Calculated properties

We ran r²SCAN on the Hf$_{7}$O$_{16}$Si (110) surface (Pc) and found that its surface formation energy is 1.29 J m⁻².

When the AsBePSn (22$\bar{1}$) surface (Cc) is calculated with r2SCAN+rVV10 (remark: may be polar), the surface formation energy is 1.17 J m⁻².

When the InIrLu$_{2}$ (110) surface (Fm$\bar{3}$m) is calculated with r²SCAN, the surface formation energy is 1.03 J m⁻².

When the NTi$_{4}$ (31$\bar{1}$) surface (C2/m) is calculated with r²SCAN, the surface formation energy is 2.15 J m⁻².